Calculated properties

Within an optimally tuned hybrid with spin-orbit coupling, Cs₂La₂(SeO₃)(TeO₃)I₄ (space group Pm) is found to have a calculated energy band gap of 5.9 eV.
Within r2SCAN+rVV10, Bi4Ti3O12 (space group Aea2) is found to have a net magnetic moment μ of 0.0 Bohr magnetons per atom.
Within r2SCAN, V₅Ge₃ (space group P6₃/mcm) (without spin polarization) is found to have a calculated density of 7.09 g/cm³, an E_coh of 4.72 eV atom⁻¹ and a density of states at the Fermi level of 0.849 per eV per atom.
ordered Sn₀.₁₂₅Ge₀.₈₇₅B₃ (space group Cm) was studied in HSE06, where its calculated band gap including spin-orbit coupling equals 1.75 eV, its calculated density equals 4.26 g/cm³ and its signed distance to the hull of all other phases (positive above) equals 23 meV atom⁻¹.